DFT results

tetragonal VCu2Ni (I-4m2) / SevenNet-l3i5 (machine-learned potential) (remark: doubtful: the cell and its end members may not have kept one structure) / alloy formation enthalpy from the I4/mmm parent compounds VNi3 and VCu3 -13.84 meV per atom